Computed values

compound & space group & case & method & remark & substitution energy E_sub [eV] \\
\hline
ZnCd3O4 & P-43m & Al_Zn center, 1 in 4 & PBE & doubtful & -4.11 \\
In3GaAlSb5 & R3m & Hf substituting for In (site 2 of 3), 1 in 12 & PBEsol & doubtful & 1.11 \\
A15 Nb3Ga & Pm-3n & Sn substituting for Ga, 1 in 8 & PBE & - & 0.19 \\
stannite Cu2ZnSnS4 & - & Sb_Sn center, 1 in 4 & PBEsol & - & 1.21 \\
NbWCN & P3m1 & Sn_W center, 1 in 9 & r2SCAN & doubtful: it includes the strain energy of another functional's geometry & 5.10 \\
RbCdScN2 & Pmm2 & Cs_Rb center, 1 in 6 & MACE-MPA-0 (machine-learned potential) & - & 0.01 \\
InGa2AsSb2 & P3m1 & Te_Sb center (next to 1 Ga and 3 In), 1 in 8 & PET-OMat-S (machine-learned potential) & - & -0.47 \\
BaCaTi2O6 & Amm2 & Pb_Ba center, 1 in 4 & rev-vdW-DF2 & doubtful: it includes the strain energy of another functional's geometry & 4.19 \\
Ge3Si5 & Pmm2 & Sn_Ge center (site 1 of 3), 1 in 12 & PBEsol & doubtful & 0.42 \\
anti-NiAs-type NbN & - & S_N center, 1 in 18 & revPBE & doubtful: it includes the strain energy of another functional's geometry & 3.19 \\
CaLi2 & I41/amd & Ba substituting for Ca, 1 in 8 & PBEsol+D3(BJ) & doubtful: it includes the strain energy of another functional's geometry & 0.21 \\
sinoite (Si2N2O) & - & Ge_Si center, 1 in 12 & LDA & doubtful: it includes the strain energy of another functional's geometry & 3.09 \\